First-principles data

When diffusion of interstitial C in cubic Mo3Al (Pm-3n) is calculated with PBEsol on rescaled r2SCAN geometries (remark: not checked against measurements), the classical energy barrier to three-dimensional migration (no ZPE) is 0.61 eV and the migration energy E_m for three-dimensional diffusion including r2SCAN ZPE is 0.58 eV.
When diffusion of interstitial P in cubic RhAl (Pm-3m) is calculated with r2SCAN+rVV10 on rescaled r2SCAN geometries (remark: not checked against measurements; the small cell strains the interstitial, raising its energy; the small cell strains the saddle, raising its energy), the classical energy barrier to three-dimensional migration (no ZPE) is 0.59 eV and the migration energy E_m for three-dimensional diffusion including r2SCAN ZPE is 0.57 eV.
We ran r2SCAN+rVV10 on rescaled r2SCAN geometries on diffusion of interstitial N in hexagonal V2AlC (P63/mmc) (remark: not checked against measurements) and found that its classical energy barrier to three-dimensional migration (no ZPE) is 3.94 eV and its migration energy E_m for three-dimensional diffusion including r2SCAN ZPE is 3.94 eV.